We ran LDA on r²SCAN+rVV10 geometries on a free-standing (-101) slab of monoclinic (P21/c) ZrO<sub>2</sub> with 8 cation layers (at +1.5% biaxial strain, bare) (remark: not checked against measurements) and found that its surface energy σ (mean of both faces, relative to the equally strained crystal) is 1.4 J m-2, its excess energy over the strain-free bulk monoclinic polymorph (P21/c) is 446.3 meV per cation, its energy of the corresponding bulk at the same strain with respect to unstrained monoclinic (P21/c) bulk is 41.5 meV per cation and its magnitude of the vacuum-level offset between the two faces is 0.00 eV.

We ran HSE06 on r²SCAN+rVV10 geometries on a free-standing (010) slab of monoclinic (P21/c) Hf<sub>0.5</sub>Zr<sub>0.5</sub>O<sub>2</sub> with 6 cation layers (Hf and Zr in alternate planes, with 2 × (O replaced by NH) on each face per 27 Å² cell) (remark: not checked against measurements) and found that its surface energy σ (mean of both faces, relative to the crystal and free NH3 and H2O at 0 K) is 2.6 J m-2, its relative energy (references: monoclinic P21/c bulk, free NH<sub>3</sub> and free H<sub>2</sub>O, 0 K) is 706.3 meV per cation and its substitution energy relative to the clean slab, per O replaced by NH, with NH<sub>3</sub> as reactant and H<sub>2</sub>O as by-product (negative if exothermic) is 0.996 eV.

When a vacuum-separated HfO<sub>2</sub> (011) slab containing 8 cation planes and constructed from the non-centrosymmetric orthorhombic structure (space group Pca2_1) (polar axis c, at +1.5% biaxial strain, with 1 × (OH⁻ added on the positive face and H⁺ added on the negative face) per 38 Å² cell) is calculated with one-shot HSE06 on r²SCAN+rVV10 orbitals and geometries (remark: not checked against measurements), the surface energy σ (mean of both faces, relative to the equally strained crystal and free H2O at 0 K) is 1.2 J m-2, the energy relative to the bulk monoclinic (P21/c) phase without strain and free H2O at 0 K is 431.2 meV per cation, the energy of the corresponding bulk at the same strain with respect to unstrained monoclinic (P21/c) bulk is 87.1 meV per cation and the E(products) − E(reactants) per pair of charges put on the faces when the bare slab takes up H<sub>2</sub>O is -2.448 eV.

We ran r²SCAN+rVV10 on the 6-cation-layer unsupported (112) slab of anatase TiO<sub>2</sub> (space group I41/amd) (with 3 HF taken up on each face per 29 Å² cell) (remark: not checked against measurements) and found that its surface energy σ (mean of both faces, relative to the crystal and free HF at 0 K) is -1.1 J m-2 and its ΔE per adsorbed HF with respect to the clean film (negative when adsorption is favored) is -1.354 eV.